Computed values

Q: What does PBE+D3(BJ) give for a 2D sheet of Sb2Te3 (diantimony tritelluride) (space group Pnma) (1-layer)?
A: The energy of cleavage is 0.46 J/m2.

Q: What does rVV10 give for a 2D sheet of WSeTe (space group P6_3mc) (3 monolayers)?
A: The energy of cleavage is 0.54 J/m2.

Task: estimate the PBE+D3(BJ) result for a 2D sheet of HfSeTe (space group P3m1) (3 monolayers).
Answer: energy of cleavage 0.48 J/m2

Task: estimate the PBE+D3(BJ) result for a 2D sheet of niobium tungsten sulfide (NbWS4) (space group C2/m) (2 monolayers).
Answer: energy of cleavage 0.58 J/m2

Q: What does rev-vdW-DF2 give for a 2D sheet of monoclinic germanium monoarsenide (2 monolayers) (remark: doubtful)?
A: The energy of cleavage is 0.44 J/m2.

Task: estimate the rVV10 result for a 2D sheet of Th2SeS5 (space group Pm) (2 monolayers).
Answer: energy of cleavage 0.33 J/m2

Q: What does DFT (LDA) give for a 2D sheet of Ga2TeSe (space group R3m) (2 monolayers)?
A: The energy of cleavage is 0.17 J/m2.

Q: What does rev-vdW-DF2 give for a 2D sheet of I-copper tungsten sulfide (2 monolayers)?
A: The energy of cleavage is 0.32 J/m2.

Task: estimate the SevenNet-l3i5+D3(BJ) (machine-learned potential) result for a 2D sheet of InBiPCl (space group R3m) (2 monolayers).
Answer: energy of cleavage 0.59 J/m2

Task: estimate the rVV10 result for a 2D sheet of Ge2NBr (space group Pmn2_1) (1-layer).
Answer: energy of cleavage 0.33 J/m2

Q: What does PBE+D3(BJ) give for a sheet of TaIrTe4 (space group Pmn21) (1 layer)?
A: The energy of cleavage is 0.60 J/m2.

Task: estimate the optB88-vdW result for a sheet of ZrSnS4 (space group P2/m) (1 layer).
Answer: energy of cleavage 0.41 J/m2

Q: What does PBE+D3(BJ) give for a sheet of Hf2TiS6 (space group C2/m) (1 layer)?
A: The energy of cleavage is 0.43 J/m2.

Task: estimate the PET-OMat-S+D3(BJ) (machine-learned potential) result for a sheet of PbTiCl3I3 (space group P3) (1 layer).
Answer: energy of cleavage 0.18 J/m2

Q: What does DFT (LDA) give for a 2D sheet of TaAsCl (space group R3m) (2 monolayers)?
A: The energy of cleavage is 0.23 J/m2.

Q: What does PBE+D3(BJ) give for a 2D sheet of Sb4S3Te3 (space group C2/m) (1-layer)?
A: The energy of cleavage is 0.39 J/m2.

Task: estimate the r2SCAN+rVV10 result for a sheet of ZrI2 (space group Pmn21) (1 layer).
Answer: energy of cleavage 0.23 J/m2

Task: estimate the PBE+D3(BJ) result for a 2D sheet of In2Ga2Se3Te (space group Pm) (2 monolayers).
Answer: energy of cleavage 0.31 J/m2

Task: estimate the MACE-MPA-0+D3(BJ) (machine-learned potential) result for a sheet of BiSbSTe2 (space group R3m) (1 layer).
Answer: energy of cleavage 0.44 J/m2

Task: estimate the r2SCAN+D3(BJ) result for a 2D sheet of Ga4SeS3 (space group Cm) (3 monolayers).
Answer: energy of cleavage 0.28 J/m2

Task: estimate the PBE+D3(BJ) result for a 2D sheet of MoSe2 (molybdenum(IV) selenide) (space group P2_1/m) (2 monolayers).
Answer: energy of cleavage 0.53 J/m2

Q: What does PBE+D3(BJ) give for a sheet of GaSe (space group P-6m2) (2 layers)?
A: The energy of cleavage is 0.30 J/m2.

Q: What does r2SCAN+D3(BJ) give for a 2D sheet of ZrPtS2Se2 (space group Pm) (2 monolayers)?
A: The energy of cleavage is 0.40 J/m2.

Task: estimate the PET-MAD-S 1.6+D3(BJ) (machine-learned potential) result for a 2D sheet of Bi5SbTe9 (space group Cm) (1-layer).
Answer: energy of cleavage 0.33 J/m2